DFT results

Within r2SCAN meta-GGA, the recoil ejection of SiHO from the surface of H-terminated Si₀.₅Ge₀.₅(100)-(2×1), one H per dimer atom, with added O at 1.6 nm⁻² (outward-normal kick to the whole SiHO group incl. shared ligands, 2 Si-Ge and 1 O-Si bonds to the surface, Si 1.36 Å below the highest atom, 1.22 nm² cell, 0 K) is found to have a mean length of its Si-Ge bonds to the surface before the kick of 2.41 angstrom, an O–Si bond length to the surface before the recoil of 1.64 angstrom, an initial Si-H bond length within the group of 1.49 angstrom, an initial Si-O bond length within the group of 1.64 angstrom and a pre-recoil total Bader charge of the fragment of -0.55 e.